Calculations on the (11-21) Ni₆Si₂B surface (space group #189) with r²SCAN (remark: on the NiB side of (11−21), nearest to Ni) yield a dissociation barrier of adsorbed H₂ (r2SCAN) of 0.01 eV, a r2SCAN TS energy for H₂ dissociation relative to the gas-phase molecule and clean surface of -0.64 eV and a r2SCAN energy of H₂ fragments coadsorbed on neighboring sites of -1.29 eV.
Calculations on Si: silicon with 3 B added and 4 Si removed, in charge state −1, structure 6679a1 with our DFT code (PBEsol) yield an energy change from the start of 0.17 eV.
Calculations on Ni₃Si (space group #221) with GGA-PBE yield a net magnetic moment μ of 0.00 μB/atom.
With r²SCAN, we obtain for RbAu (space group Fm-3m) a net magnetic moment μ of 0.00 μB/atom.
With r2SCAN+rVV10, we obtain for the (0001) surface of PbZn4Cl12 (space group P312) an E_vac − E_VBM (semilocal DFT) of 8.23 eV and a χ (semilocal DFT) of 6.36 eV.
Calculations on Si, doped with 10^19.55 cm⁻³ Ga, grown at 400 °C with VASP (PBEsol with hybrid band edges) yield a log10 of the hole concentration in cm⁻³ of 19.55, an acceptor binding energy of 0.0431 eV and a supersaturation expressed as a chemical potential difference of 0.569 eV.
Calculations on the (0001) Pt₂PbO₆ surface (space group #162) with r2SCAN+rVV10 yield a γ_surf of 0.20 J m-2.
With r²SCAN, we obtain for MgCaSi₂O₆ (space group #2) a formation enthalpy of -3.16 eV atom⁻¹. As measured, MgCaSi2O6 (clinodiopside, C2/c) has a formation enthalpy of -3202 kJ/mol, or -3.3185 eV/atom (298 K, calorimetry).
Calculations on MgKSb (space group #129) with r2SCAN+rVV10 yield a crystallographic density Dx of 3.27 g/cm3, a decomposition energy ΔEd (compound minus competing phases) of -128 meV per atom and an atomisation energy per atom of 2.59 eV atom⁻¹.
Calculations on KAlSbH (space group Pmn21) with r2SCAN+rVV10 yield a net magnetic moment μ of 0.00 μB/atom.
Calculations on the (010) NbCsB₂O₆ surface (space group #31) with r2SCAN+rVV10 yield a γ_surf of 0.52 J m-2.
With r²SCAN, we obtain for PaCsF₆ (space group #67) a mean atomic volume of 19.8 Å³/atom.
With r2SCAN+rVV10, we obtain for orthorhombic MgKCl₃ a net magnetic moment μ of 0.00 μB/atom.
Calculations on GdCs₇O₅ (space group #1) with r²SCAN (remark: the magnetic order is undecided) yield a largest site-resolved magnetic moment of 6.80 μ_B, a spontaneous magnetization of 0.22 T and an energy of the lowest non-ferromagnetic order relative to the ferromagnetic state of 0.0 meV per magnetic atom.
With r²SCAN, we obtain for Ce2CoGe (space group Amm2) a largest site-resolved magnetic moment of 0.87 μ_B, a spontaneous magnetization of 0.00 T, a spin polarization ratio at the Fermi energy (absolute value) of 0.0 % and an energy of the lowest non-ferromagnetic order relative to the ferromagnetic state of -9 meV per magnetic atom.
With r²SCAN, we obtain for Ba2PdAu (space group P21/m) a net magnetic moment μ of 0.00 μB/atom.
Calculations on Nb₃Ti₂Ge₃ (space group #63) with r²SCAN yield a calculated VBM–CBM gap of 0.00 eV.
Calculations on CdMgRb₄O₄ (space group #23) (start: r²SCAN) with GW (G0W0 from r2SCAN) yield a calculated VBM–CBM gap of 4.00 eV.
With B3LYP-D3(BJ) saddle energies with OrbMol vibrations in transition-state theory and a hole-coating simulation, we obtain for SiMeCl2(NMe2), 400 °C a log₁₀(exposure to coat the hole/(Pa·s)) of 3.88.
Calculations on Sn₂HfS₆ (space group #164) with r2SCAN+rVV10 yield a mean atomic volume of 22.8 Å³/atom.
Calculations on GaAs (dopant: Be, doping density: 10^20.5/cm³, growth: 900 °C at anion share 0.7) with HSE (33% exact exchange) with charged-cell correction yield an acceptor binding energy of 0.0205 eV.
With our DFT code (r2SCAN), we obtain for ZnS with 15% ZnSe, doped with 10^17 cm⁻³ Na, grown at 775 °C with anion share 1 and 10^−1 bar of hydrogen, annealed at 500 °C (remark: hydrogen from H2 or its compound with the anion, whichever gives it the lower chemical potential; in holes, at the solubility limit) a log10 of the doping limit in cm⁻³ of 17.10.
Calculations on IrSi2 (space group Cmce) with r²SCAN yield a net magnetic moment μ of 0.00 μB/atom.
With r2SCAN+rVV10, we obtain for the (01-12) surface of NaTaF6 (space group R-3) a valence band maximum below the vacuum level of 10.47 eV.
With HSE, we obtain for YOBr (space group #129) a calculated minimum vertical gap between the valence and conduction bands of 5.69 eV.
Calculations on Al₄NiY (space group #63) with r²SCAN yield a crystallographic density Dx of 4.15 g/cm3, a decomposition energy ΔEd (compound minus competing phases) of -3 meV per atom, an atomisation energy per atom of 4.44 eV atom⁻¹ and a density of states at the Fermi energy of 0.32 per eV per atom.
Calculations on TlNa₃I₄ (space group #139) with the study of doping limits (r2SCAN+rVV10, against HSE06's band edges) yield a p-type pinning level E_pin − E_VBM of -1.30 eV and an n-type doping limit below the conduction band minimum of 1.60 eV.
Calculations on the (001) Bi₃Ni surface (space group #62) (non-spin-polarized) with r2SCAN+rVV10 yield a work function φ of 3.87 eV.
Calculations on the (10-1) surface of CdGa2Se2S2 (space group C2) with r2SCAN+rVV10 yield an E_vac − E_VBM (semilocal DFT) of 6.98 eV and a χ (semilocal DFT) of 4.65 eV.
Calculations on zinc-doped GaSb with a dopant concentration of 10^20.25 cm⁻³, annealed at 450 °C after growth at 700 °C, an anion share of 0.58 and a hydrogen partial pressure of 10^−1 bar with our DFT code (r2SCAN) yield a log10 of the hole concentration in cm⁻³ of 20.25, a log10 dopant solubility [cm^-3] of 20.76 and a supersaturation expressed as a chemical potential difference of -0.400 eV.
Calculations on Al₆ThNdSr (space group #183) with r²SCAN yield a crystallographic density Dx of 4.59 g/cm3, a decomposition energy ΔEd (compound minus competing phases) of 29 meV per atom and a density of states at the Fermi energy of 0.33 per eV per atom.
With r²SCAN, we obtain for GaNiCe (space group #62) (remark: the magnetic order is undecided) a net magnetic moment μ of 0.00 μB/atom.